Calculated properties

| Crystal | Case | Theory | Remark | Net spin on all the In atoms [electrons] | Net spin on all the P atoms [electrons] | Net spin on all the Pt atoms [electrons] |
|---|---|---|---|---|---|---|
| InP | platinum dopant on an indium site, charge +1, spin 1, about Cs symmetry | hybrid DFT (HSE06) | the ground state is unsure | 0.26 | 1.15 | 0.60 |